hydroxylated α-cristobalite SiO<sub>2</sub>(101) (single silanols, 4.9 OH/nm²), N atom (in C16H41HfN4; bonded to 2 C and Hf; N-C 1.45 to 1.46 Å, N-Hf 2.03 Å; one of 2 alike) of reacted Hf(NEt2)4 (turned into C16H41HfN4 (with H from the slab, on O)), coverage 0.61 per nm² / PBEsol ΔSCF on r2SCAN+rVV10 geometries (remark: its lab check passed, but had no case like this; other products may be lower) / N 1s core ionization energy (relative to the vacuum level of the surface with no adsorbate, calibrated using one experimental peak) 402.54 eV
bare (0001) face of ruthenium, reaction Ta(NMe2)5 → C10H29N5Ta* + H* (by C-H scission; Ta(NMe2)5 = pentakis(dimethylamido)tantalum) at a full inhibitor layer of aniline (bound by aniline → C6H6N* + ½ H2; 1.9 per nm²), 1.57 nm² cell, gas at 10 Pa / transition-state theory on r2SCAN+rVV10 (remark: not checked against measurements; with estimated vibrations) / k<sub>B</sub> T² d ln k/dT for the reaction from the adsorbed state at 250 °C 0.52 eV / log10 of the prefactor of the reaction from the adsorbed state in s⁻¹ at 250 °C 9.6 / log10[k(250 °C)/s⁻¹] for the adsorbed precursor state reacting 4.6 / log10 of the reactive sticking coefficient at 250 °C -5.1
adsorbate-free Co (0001) facet, F atom (bonded to 3 Co of the surface; one of 2 alike) of reacted XeF2 (split into Xe (with no bond to the surface) and 2 × F (on Co)), coverage 1.19 per nm² / r2SCAN on r2SCAN+rVV10 geometries (remark: other products may be lower) / ground-state Bader charge of F -0.70 e / Bader charge on F in the core-hole state, including the charge of the hole -0.05 e / increase in the adsorbate's Bader electron population with the core hole (an overestimate of the charge transfer) 0.39
removal of one iodine atom from an isolated TeI<sub>2</sub> molecule to leave TeI / r2SCAN-D4//ωB97X-D3(BJ) (remark: not checked against measurements) / bond dissociation energy at 0 K 1.50 eV
amorphous In-Ga-Zn oxide (In:Ga:Zn = 2:1:2), O atom (bonded to 2 In, 1 Ga and 1 Zn; 3.88 Å from the defect) at interstitial H (charge +1; as a hydroxyl; nearest metals Zn at 2.4 Å, In at 2.5 Å, Ga at 2.5 Å, Ga at 2.5 Å and Zn at 2.6 Å) / HSE06 on r2SCAN geometries (remark: such values missed their lab check; a learned potential made the glass) / ¹⁷O quadrupolar coupling constant C_Q -3.95 MHz
organosilicate glass (SiCOH) with two methyl groups to three Si (modelled as Si27C18O45H54), reaction Si-O + H2 → Si-H + H-O of one molecule with one Si-O bond, lowest found in a search over such bonds / r2SCAN on r2SCAN+rVV10 geometries (remark: barely checked against measurements; the glass is a bond-switching model; probably about 0.2 eV too low, to judge by coupled cluster on molecules) / ΔE‡ (relative to the separated gas molecule and glass) 2.50 eV
the gas-phase reaction V(O)Me3 → V(O)Me2 + Me / a collision-limit estimate on ωB97M-V//PBE0-D3(BJ) (remark: not checked against measurements) / upper limit of log10 k∞ (k∞ in s⁻¹) at 200 °C -6.9 / upper limit of log10 k∞ (k∞ in s⁻¹) at 300 °C -2.5 / upper limit of log10 k∞ (k∞ in s⁻¹) at 400 °C 0.6
α-Al<sub>2</sub>O<sub>3</sub> (space group R-3c, #167), P<sub>Al</sub>, net spin 0 μB at charge -2 and 1 μB at charge -3 / HSE06 (remark: one charge is never the lowest (negative U); from an extrapolated curve; such barriers missed their lab check, and real ones can be far lower) / Marcus barrier for conduction-band electron capture by the -2 charge state 0.22 eV
HF-adsorbed fluorinated w-ZnO(10-10) (rearranged, with surface F, 4.5 HF/nm²), 1.34 nm² cell / r2SCAN+rVV10 (remark: a rebuilt layer, which a real surface needn't reach; from a provisional projection) / mean H-O ICOHP for added hydrogen bonded to 1 O -9.45 eV / mean BO(H–O) by ICOBI, added H bonded to 1 O 0.76
(O<sub>2</sub>)_i in a-InZnO (In:Zn = 2:1), at a site beside a void where it rests at charge 0 as a triplet O2 molecule, with O bonded to no metal, and O bonded to no metal / HSE06 (relaxed in HSE06) (remark: a learned potential made the glass; not checked against measurements, and a related check on crystals missed; one site in one model) / effective correlation energy U 0.59 eV
zinc-blende InSb (space group F-43m, #216), Cr<sub>In</sub>, with the pure elements as reservoirs / HSE06 (remark: an unsure finite-size correction; a hybrid suits this metal reservoir poorly; not checked against measurements) / defect formation enthalpy with the Fermi energy at midgap 1.37 eV / defect charge state q (E<sub>F</sub> at midgap) 0.00 e / formation energy (charge 0, Fermi level at VBM) 1.37 eV / formation energy (charge -1, Fermi level at VBM) 1.60 eV
reactant complex of the gas-phase abstraction Pt(acac)2 + H → Pt(CH3C(O)CHC(CH2)O)(acac) + H2, doublet; acac: acetylacetonate / PW6B95-D3(BJ)//ωB97X-D3(BJ) (remark: not checked against measurements) / enthalpy relative to the separated reactants at 298 K -45.4 kJ/mol
polar orthorhombic (Pca21) Hf0.5Zr0.5O2 with Ce on 12.5% of the cation sites, stress-free, one quasi-random Hf14Zr14Ce4O64 cell, uniform polarization reversal with the polar and spacer layers swapping roles / HSE06 on r2SCAN+rVV10 geometries (remark: the band's highest image may be no saddle; another path to the same state is lower) / computed E<sub>g</sub> (at the transition state) 4.13 eV
adsorbed Ta(CH<sub>3</sub>OH)(CH<sub>3</sub>O)<sub>3</sub>N species on the N-terminated (10-11) facet of ε-phase TaN / rev-vdW-DF2 / nearest-neighbour Ta_ads–N_surf distance 2.09 Å / shortest bond from adsorbate Ta to surface Ta 2.94 Å / nearest-neighbour O_ads–Ta_surf distance 2.07 Å / nearest-neighbour N_ads–Ta_surf distance 2.02 Å / d<sub>max</sub>(Ta-O) within the adsorbate 2.21 Å / d<sub>max</sub>(C-O) within the adsorbate 1.45 Å
NH<sub>2</sub> adsorbate on molybdenum (110) with ethylbenzene preadsorbed at an areal density of 1.1 nm⁻², 1.75 nm² cell, PhEt: ethylbenzene / RPBE//rev-vdW-DF2 (remark: the same calculation in rev-vdW-DF2 missed its lab check on clean surfaces) / formation energy relative to NH<sub>3</sub>(g) and H<sub>2</sub>(g) -0.67 eV
bare W(110), reaction [CH3S]* + MoCl5 → Cl* + [CH3S]MoCl4* at a full inhibitor layer of methanethiol (bound by MeSH → CH3S* + ½ H2; 8.1 per nm²), 1.48 nm² cell, gas at 10 Pa / transition-state theory on r2SCAN+rVV10 (remark: not checked against measurements; a lower path may exist; each molecule is taken to wait as the bound ion; from a constrained structure, not a true saddle; the adsorbed precursor is ionized, so this holds only at about one per cell; with estimated vibrations) / k<sub>B</sub> T² d ln k/dT for the reaction from the adsorbed state at 400 °C 2.38 eV / log10 of the prefactor of the reaction from the adsorbed state in s⁻¹ at 400 °C 11.4 / log10[k(400 °C)/s⁻¹] for the adsorbed precursor state reacting -6.4
dissociation step H<sub>2</sub>(a) → 2 H(a) over Rh(111) with a Cp ligand density of 1.3 nm⁻², 1.57 nm² cell / RPBE//rev-vdW-DF2 / reverse reaction barrier with respect to separately adsorbed products 0.61 eV / saddle-point energy with respect to the gaseous reactant -0.13 eV
o-Hf<sub>0.5</sub>Zr<sub>0.5</sub>O<sub>2</sub>(100) on a-SiO<sub>2</sub>, model's only Zr atom bonded to six O in the orthorhombic Hf0.5Zr0.5O2 in a stack / PBEsol on HSE06 geometries (remark: atoms' shifts narrowly missed their lab check; one small model of the interface; the alloy is an ordered stand-in) / initial-state Zr 3d binding-energy shift (relative to the mean line inside the orthorhombic Hf0.5Zr0.5O2) -0.44 eV
conversion of [Si(C<sub>2</sub>H<sub>4</sub>NO<sub>2</sub>)(OH)<sub>3</sub>] to [Si(C<sub>2</sub>H<sub>4</sub>NO<sub>2</sub>)<sub>2</sub>(OH)<sub>2</sub>] in water with uptake of C<sub>2</sub>H<sub>5</sub>NO<sub>2</sub> and release of H<sub>2</sub>O, ligand, in any protonation state: glycinate / LC-ωPBE-D3(BJ)/SMD//B3LYP-D4 with no outer waters (remark: not checked against measurements, and ωB97M-V/SMD's mean absolute error on binding constants is 8.1 log units) / log K at 25 °C 2.4
alpha-O<sub>2</sub>Te (space group P4<sub>1</sub>2<sub>1</sub>2, #92), Si<sub>Te</sub> / r2SCAN / QTAIM charge of the Si atom with the defect in the 0 charge state 3.32 e / QTAIM charge of the Si atom with the defect in the -2 charge state 3.29 e
bare a-InGaZnO<sub>4</sub>, C atom (bonded to 3 H and C; C-C 1.52 Å) of intact adsorbed SiH3(NiPr2), coverage 0.86 per nm² / PBEsol ΔSCF on r2SCAN+rVV10 geometries (remark: its lab check passed, but had no case like this; one small patch, and a learned potential made the glass; partly dissociated, with a bond stretched by over 18%; at best metastable, as a reacted form is lower; a bond of the surface opens) / C 1s core ionization energy (relative to the vacuum level of the surface with no adsorbate, calibrated using one experimental peak) 291.09 eV
decomposition of adsorbed SiI<sub>3</sub>N(C(CH<sub>3</sub>)(NCH<sub>3</sub>))(CH<sub>3</sub>) to adsorbed N,N'-dimethylacetamidinate and adsorbed SiI<sub>3</sub> over Si-terminated NiSi<sub>2</sub>(111), Me-amd: N,N'-dimethylacetamidinate / r2SCAN+rVV10//rev-vdW-DF2 (remark: the same calculation in rev-vdW-DF2 missed its lab check; only an estimate, as no saddle converged) / saddle-point energy with respect to the gaseous reactant -0.56 eV
CaF<sub>2</sub> (space group Fm-3m, #225), fluorite-type structure, in tension along [111], other stresses relaxed / r2SCAN (remark: past the first instability in r2SCAN) / minimum phonon frequency over q-points commensurate with a small supercell at a tensile strain of 12.5% (excluding acoustic modes at Γ, imaginary given as negative) -1.58 THz
InMg<sub>3</sub> (space group R-3m, #166), r2SCAN structure / HSE06 + Boltzmann transport with a constant relaxation time (remark: the same calculation in r2SCAN missed its lab check on Hall coefficients for a constant mean free path) / ordinary Hall coefficient for B ∥ a and ω<sub>cτ</sub> ≪ 1 at 295 K (R<sub>H</sub> < 0 for electrons) 0.927 ×10⁻¹⁰ m³/C / low-field ordinary R<sub>H</sub> (295 K, H ∥ c) -0.731 ×10⁻¹⁰ m³/C / ordinary Hall coefficient R<sub>0</sub> in the weak-field limit at 295 K, averaged over directions (negative for electron-like carriers) 0.374 ×10⁻¹⁰ m³/C
rocksalt MgO with 4 Mg replaced by Be in a supercell of 16 formula units, one quasi-random cell, (001) film at -2% biaxial strain, space group P1, pseudocubic axes a ≤ b, single domain at 0 K and fixed strain / PBEsol (remark: the same calculation in r2SCAN+rVV10 missed its lab check; r2SCAN+rVV10 misses the rise in permittivity seen in real (Be,Mg)O films) / orientationally averaged static dielectric constant 10.6 / out-of-plane static dielectric constant 12.7 / static dielectric tensor component ε<sub>aa</sub> 9.04 / static permittivity in the b direction 9.95 / total (ionic + electronic) dielectric constant in the c direction 12.7
an extra O atom in amorphous Ti35Al15N50, in one cell, at the most stable site, with nearby atoms Al 1.78, Ti 1.95, Ti 2.37, Ti 2.45 Å away / r2SCAN (remark: a most stable site has a host atom moved to another place, and a lower one may have been missed; a learned potential made the glass) / lowest of the three O vibrational frequencies with host atoms fixed 279 1/cm / middle of the three O normal-mode frequencies in a rigid host 483 1/cm / frequency of the highest of three localized O vibrations with the host held fixed 561 1/cm
CdTe (space group F-43m), in shear on (111) along [11-2], other stresses relaxed / r2SCAN (remark: on a k-mesh that may miss the band edges) / computed E<sub>g</sub> at 0% strain in shear 1.16 eV / computed E<sub>g</sub> at 1.4% strain in shear 1.13 eV / computed E<sub>g</sub> at 3.5% strain in shear 1.09 eV / computed E<sub>g</sub> at 7% strain in shear 1.03 eV / computed E<sub>g</sub> at 10.5% strain in shear 0.97 eV / computed E<sub>g</sub> at 14% strain in shear 0.93 eV
single-layer SnSe with the SnS-type structure, at +2% strain along the zigzag axis with the other axis held, in a form with no polar shift, on the polar form's lattice / r2SCAN (remark: not checked against measurements) / ΔE vs. the polar structure 159.65 meV per 4-atom cell
non-crystalline In–Ga–Zn oxide with [In]:[Ga]:[Zn] = 1:3:6, O atom (bonded to 1 In, 1 Ga and 2 Zn; 3.80 Å from the defect) at an O vacancy holding one H (charge -1; as H on metal; the missing O was bonded to 1 Ga and 2 Zn; nearest metals Ga at 1.5 Å, Zn at 1.7 Å, Zn at 1.8 Å, Zn at 2.7 Å and Ga at 3.3 Å) / LAK on r2SCAN geometries (remark: such values missed their lab check; a learned potential made the glass; metals trap two of the electrons, and in HSE06 such forms are almost never as stable as charge +1; the sign means little, as η is near 1) / ¹⁷O quadrupolar coupling constant C_Q 2.65 MHz
gas-phase dipolar dissociation e⁻ + RuCl2(CO) → RuCl2⁻ + CO⁺ + e⁻ / CCSD(T)//ωB97X-D3(BJ) (remark: not checked against measurements) / thermodynamic threshold energy at 0 K 12.54 eV
bcc-Mo(110)/Ta<sub>2</sub>ON/bcc-Mo(110) with a roughly 10 Å melt-quenched Ta<sub>2</sub>ON layer, the lowest in energy of 3 small samples, listed from the bottom up, close-packed rows parallel / LAK + Landauer transport (remark: the same calculation in r2SCAN missed its lab check on sharp joins of pure metals; a learned potential made the glass; the film is partly ordered) / RA 8.15 fΩ m² / 1 − T̄ (T̄ = mean electron transmission probability) 90.1 % / Landauer conductance per unit area 0.1106 ×10¹⁵ S/m²
gaseous SiCl2(OiPr)⁺, singlet, cation of: dichloro(isopropoxo)silicon / ωB97X-D3(BJ) / ZPE correction 2.827 eV